Simulation summary

Task: estimate the HSE06 ΔSCF on r2SCAN+rVV10 geometries result for a Hf atom (in HHfI2O; bonded to O and 2 I, and to 3 O of the surface) of the adsorbed product of the step O-HfI3* + H2O → O-HfI2(OH)* + HI (earlier: HfI4 binds at O-H and loses I as HI) on hydroxylated m-HfO2(-111) slab with 2.3 singly coordinated and 2.3 bridge-bonded OH groups per nm² of surface (coverage 0.76 × 10¹⁴ cm⁻²) (remark: not checked against measurements; the product may have lower forms; less sure for a transition metal in a compound).
Answer: Hf 4f7/2 CLS relative to Hf coordinated to 4 I in an isolated HfI4 molecule -1.44 eV